compound  symmetry  functional  computed E_g [eV]
CsMo₂OBr₅  P4/mmm  r²SCAN+U+rVV10  0.94
NaCuO₂  C2/m  HSE  2.51
scheelite-type LuAsO₄  -  G0W0 with spin-orbit coupling  6.73
SrAg₂As₂  I4/mmm  HSE  0.00
1T-VS₂  P3̄m1  r²SCAN  0.00
Sr2CoUO6  P21/c  r²SCAN+U  1.54
K₂PtS  Cmcm  HSE  0.32
Ba₄Bi₄O₁₁  P1̄  r²SCAN  0.77
CsBaF3  R3c  r²SCAN+rVV10  6.41
NbI₄  C2/m  r²SCAN+D4  0.55
K₂Ti₅O₈N₂  Cm  HSE  3.27
CsZnSb₂  P4/nmm  GGA-PBE  0.00